tetragonal Lu3O4I (space group P4/mmm, tetragonal) by SCAN -> calculated minimum direct band gap 1.695 eV
tetragonal PbAg2SiO4 (space group I-4, tetragonal), at 4 GPa by DFT (LDA) -> calculated minimum direct band gap 1.600 eV
C8H20Cu2I2N4S4 (space group P-1), +1.5% biaxial strain in the (010) plane, other dimensions held by DSH+SOC -> calculated minimum direct band gap 4.974 eV
Cu4In4Se7S (space group Imm2), -3.6% uniaxial strain along [010] by sX-LDA -> calculated minimum direct band gap 0.690 eV